The (001) facet of PtNi$_{7}$Si$_{8}$ (space group P-1) (without spin polarization) was studied in r²SCAN+rVV10, where its WF equals 4.9 eV.
Within r2SCAN meta-GGA, the (112) surface of Ti3TaN2 (space group Cmcm) is found to have a WF of 3.2 eV.
Within r2SCAN meta-GGA, the (110) facet of NiY$_{3}$ (space group Pnma) is found to have a WF of 3.3 eV.
The (001) facet of In$_{3}$Cu$_{9}$La$_{2}$ (space group Pnnm) was studied in r2SCAN meta-GGA, where its WF equals 3.9 eV.
Within r2SCAN meta-GGA, the (211) surface of Tm4Rh7Ge6 (space group Im-3m) is found to have a WF of 4.0 eV.
Within r2SCAN meta-GGA, the (10-10) surface of Nd3TiSb5 (space group P63/mcm) is found to have a WF of 3.5 eV.
Within DFT-LDA, the (210) facet of B2 ZnZr is found to have a WF of 4.2 eV.
Within r²SCAN+rVV10, the (310) facet of Sn$_{2}$Cu$_{2}$Sr (space group C2/m) is found to have a WF of 3.7 eV.
The (211) facet of AcB$_{6}$ (space group Pm-3m) was studied in r2SCAN meta-GGA, where its WF equals 3.7 eV.
Within DFT (PBEsol), the (100) surface of Nb3Ge2 (space group P4/mbm) is found to have a WF of 4.0 eV.
The (112) surface of TbMo2Al4 (space group I4/mmm) was studied in r2SCAN meta-GGA, where its WF equals 4.0 eV.
Within r²SCAN+rVV10, the (001) surface of Zr3PtC (space group Pnma) is found to have a WF of 2.8 eV.
The (010) facet of TiGeSi (space group Cmcm) was studied in r2SCAN meta-GGA, where its WF equals 4.2 eV.
Within r2SCAN meta-GGA, the (10-17) surface of CaSc2O (space group R-3m) is found to have a WF of 2.9 eV.
The (10-1) facet of Al$_{3}$Co$_{6}$Fe (space group P2$_{1}$/m) was studied in r2SCAN meta-GGA, where its WF equals 4.3 eV.
Within r²SCAN+rVV10, the (131) surface of TaB (space group Cmcm) is found to have a WF of 3.8 eV. When TaB (Cmcm) is measured, the work function is 2.9 eV.
Within r²SCAN+rVV10, the (0001) facet of Mg$_{2}$Ba (space group P6$_{3}$/mmc) is found to have a WF of 2.3 eV.
Within r2SCAN meta-GGA, the (102) facet of Ga$_{2}$Ag$_{6}$Ca (space group P4/mmm) is found to have a WF of 4.0 eV.
Within r²SCAN+rVV10, the (21-1) facet of Zr$_{5}$N$_{2}$ (space group C2/c) is found to have a WF of 3.2 eV.
Within r2SCAN meta-GGA, the (110) facet of InAg$_{3}$ (space group Fm-3m) is found to have a WF of 4.4 eV.
Within r²SCAN+rVV10, the (40-1) facet of η2-AlCu is found to have a WF of 4.5 eV.
The (11-20) facet of Zn$_{3}$Zr$_{4}$ (space group P6/mmm) was studied in r2SCAN meta-GGA, where its WF equals 4.2 eV.
Within r2SCAN meta-GGA, the (013) facet of AlRu$_{2}$Y$_{2}$ (space group Immm) is found to have a WF of 3.6 eV.
The (100) surface of La3Zn4Ga4 (space group Immm) was studied in r2SCAN meta-GGA, where its WF equals 3.5 eV.
The (111) facet of AuCs$_{4}$ (space group Cmmm) was studied in r²SCAN+rVV10, where its WF equals 1.9 eV.
The (001) facet of GaPdZr$_{4}$ (space group P4/mcc) was studied in r2SCAN meta-GGA, where its WF equals 4.1 eV.
Within r2SCAN meta-GGA, the (011) facet of Pt$_{5}$Ca$_{6}$ (space group Immm) is found to have a WF of 2.6 eV.
The (31-1) facet of Ti$_{2}$Zr$_{2}$C$_{3}$ (space group C2/m) was studied in r2SCAN meta-GGA, where its WF equals 3.6 eV.
Within r2SCAN meta-GGA, the (11-20) surface of Hf5Al3C (space group P63/mcm) is found to have a WF of 4.5 eV.
Within r2SCAN meta-GGA, the (105) facet of Cr$_{2}$W (space group I4/mmm) (without spin polarization) is found to have a WF of 4.4 eV.
The (110) facet of RhNi$_{2}$Zr (space group Cmcm) was studied in r2SCAN meta-GGA, where its WF equals 3.9 eV.
The (010) facet of Sn$_{4}$Ag$_{3}$Se$_{8}$ (space group C2/m) was studied in r2SCAN meta-GGA, where its WF equals 4.8 eV.